DFT results

vacant Si site near the boundary between Al2O3 and a Si(001) substrate, on the Si side, 4.6 Å from interface 1 (Al2O3 on the top (001) face of Si), site with 4 Si nearest neighbors | DFT-HSE06 (remark: one site in one model; one charge is only metastable; a nearby site is lower; a lower state of another sort isn't counted; includes a wider rearrangement of the stack; not converged with the cell's size; this method missed its lab check) | energy of the +1/0 charge transition level above the valence-band maximum of silicon -0.15 eV | (+1/0) charge transition level below the CBM of Si 1.28 eV | (+1/0) charge transition level above the VBM of amorphous Al2O3 2.05 eV | (+1/0) charge transition level below the CBM of amorphous Al2O3 3.39 eV
α-cristobalite SiO2(101) with 4.9 single silanols per nm², etch step (*O)2(*S)SiF + HF(g) + NH3(g) → (*O)(*S)SiF2 + *OH + NH3(g) (HF breaking the Si-O back bond, with NH3 as the proton's relay; S in place of one of the site's O neighbours), 1.63 nm² cell | rev-vdW-DF2//r2SCAN+rVV10 (remark: not checked against measurements; the product is barely a minimum) | energy of reaction from the isolated reactants to the adsorbed products, without desorption -0.38 eV
rutile TiO2 (space group P42/mnm), Os on Ti's site, net spin 3 μB at charge +1 and 2 μB at charge 0 | DFT-HSE06 (remark: depends on the cell's size; such energies were too low in their lab check) | vertical photoluminescence energy for electron capture at charge +1 0.23 eV | E_abs for electron photoemission to the conduction band from q = 0 (vertical) 2.03 eV
AlN, vacancy–Ge defect pair (V_Al–Ge_Al), spin-1 center in the 0 charge state, symmetry close to C1 | DD-PBE0 on HSE06 geometries | total spin-up minus spin-down population of the Al atoms 0.01 electrons | total spin-up minus spin-down population of the Ge atoms 0.00 electrons | total spin-up minus spin-down population of the N atoms 1.99 electrons
amorphous indium gallium zinc oxide with an atomic ratio of In:Ga:Zn = 10:1:1, In atom (bonded to 5 O; 2.57 Å from the defect) at an O vacancy (charge +2; the missing O was bonded to 2 In and 1 Zn; nearest metals Zn at 1.7 Å, In at 2.5 Å, In at 2.6 Å, In at 3.4 Å and In at 3.5 Å) | DFT-r2SCAN (remark: such values missed their lab check, which had only other elements; a learned potential made the glass) | quadrupole coupling constant C_Q of ¹¹⁵In 213 MHz | η (EFG) 0.62
α-quartz GeO2, N–Al defect pair (N_O–Al_Ge), charge +1, C1 symmetry, local vibrational mode: the highest of 5 found about its light atoms, mainly a stretch of O-N | DFT-r2SCAN (remark: its lab check passed, but had no case like this) | vibrational frequency in the harmonic approximation 1166 cm⁻¹ | harmonic wavenumber after ¹⁴N → ¹⁵N isotopic substitution at the defect N atom 1144 cm⁻¹ | harmonic LVM frequency with one ¹⁶O located 1.34 Å from the defect N replaced by ¹⁸O 1139 cm⁻¹
(0001)-oriented α-Al2O3 with a hydroxylated surface (15.3 bridging OH sites/nm²), band of the skeletal bend at CH bonded to two C (mixed with the skeletal bend at C bonded to two C and Si; the 4th highest in wavenumber of 4 such; one mode per cell) at the reacting site after the step O-H* + SiPh(OMe)3 → O-SiPh(OMe)2* + MeOH, cell area 1.4 nm² | r2SCAN+rVV10 (remark: the product may have lower forms) | contribution of the assigned motion to the band 75 %
stack of 4 WS2 monolayers arranged as AbA CaC AcA CaC, stacking listed bottom to top, anions in uppercase | optB86b-vdW (remark: not checked against measurements; this method probably binds layers somewhat too strongly) | binding energy per interface between layers 25.26 meV/Å^2